[evGW0@PBEsol] Pb3CdSe4 (Amm2), at 2 GPa: optical absorption threshold at 10 per micron = 1.779 eV, power reflection coefficient at 589 nm = 48.63 %, refractive index n (λ = 589 nm) = 5.131, refractive index n (λ = 193 nm) = 1.122, 193 nm extinction coefficient = 1.958
[r²SCAN] Cd₂LuSbO₆ (C2/m): optical absorption threshold at 10 per micron = 3.953 eV, power reflection coefficient at 589 nm = 13.52 %, refractive index n (λ = 589 nm) = 2.163, 589 nm extinction coefficient = 0.002, refractive index n (λ = 193 nm) = 2.166, 193 nm extinction coefficient = 0.534